DFT results

step in which adsorbed CHCHCCHCH and adsorbed O react to give adsorbed CHCHCCHC and adsorbed OH on Ir(100); rev-vdW-DF2 (remark: this method missed its lab check; a lower minimum lies just before the saddle); transition-state energy relative to the separately adsorbed reactants 0.65 eV
reaction Rh(cod)(Cp)* + O* → Rh(cyclo[CCHCHCHCH])(cod)* + OH* on Rh(211) precovered with 7.9 O per nm², 1.78 nm² cell, cod: 1,5-cyclooctadiene; rev-vdW-DF2 (remark: this method missed its lab check on clean surfaces' barriers; the surface itself rearranges; the layer rearranges into a higher form than its reference, and a lower one may exist; an adsorbate's ring lies on the surface, and has nearly left its metal); transition-state energy relative to the separately adsorbed reactants 0.84 eV
reaction Ru(dmbd)(CO)3* + O* → Ru(CH3C(CH2)C(CH2)CH2)(CO)3* + OH* on Ru(10-15), dmbd: 2,3-dimethylbutadiene; RPBE//rev-vdW-DF2; transition-state energy relative to the separately adsorbed reactants 1.90 eV
bromine-assisted abstraction HCOOH* + Br* → HCOO* + HBr* on Mo(321) precovered with 6.3 Br per nm², A = 1.11 nm²; optB88-vdW//rev-vdW-DF2 (remark: the same calculation in rev-vdW-DF2 missed its lab check on clean surfaces' barriers; the layer rearranges into a higher form than its reference, and a lower one may exist); transition-state energy relative to the separately adsorbed reactants 1.14 eV; Ea of the reverse step, with the products adsorbed apart as the reference 0.30 eV